Within r²SCAN, a neutral Mg-on-Ru antisite defect (4-fold site) in MgRu₆As₄ in P6̄m2, #187 (33-site supercell) is found to have an average outward displacement of the defect's nearest neighbors of 0.111 Å and a largest host-atom relaxation distance of 0.186 Å.
A neutral Co-on-Ni antisite defect (site 1 of 2) in CoNi₂CuAl₄ in P4mm, #99 (32-site supercell) was studied in r²SCAN, where its average outward displacement of the defect's nearest neighbors equals -0.007 Å and its largest host-atom relaxation distance equals 0.021 Å.
Within r²SCAN, a neutral O monovacancy (site 4 of 4) in Ba₂SrTi₃O₉ in Cmm2, #35 (30-site supercell) is found to have an average outward displacement of the defect's nearest neighbors of 0.104 Å and a largest host-atom relaxation distance of 0.141 Å.
A neutral C monovacancy (next to 3 Hf and 3 Ti) in Hf₂WTiC₄ in R3m, #160 (32-site supercell) was studied in r²SCAN, where its average outward displacement of the defect's nearest neighbors equals 0.082 Å and its largest host-atom relaxation distance equals 0.117 Å.